DFT results

LDA run on ordered Al₀.₇₅In₀.₂₅N in Pm3̄m finished: shear modulus (Hill average) = 177.1 GPa, Young's modulus (Hill average) = 429.1 GPa, elastic constant C11 = 404.1 GPa, elastic constant C12 = 169.5 GPa, elastic constant C44 = 233.4 GPa
PBEsol run on PdSr₂O₃ in Immm finished: lowest optical phonon at the zone centre (negative if imaginary) = -138.3 cm⁻¹
PBEsol run on Hf₂C in R3̄m finished: calculated band gap = 0.00 eV
PET-MAD-S 1.6 (machine-learned potential) run on Ga₃PSb₂ in Imm2 finished: shear modulus (Hill average) = 35.96 GPa, Young's modulus (Hill average) = 88.99 GPa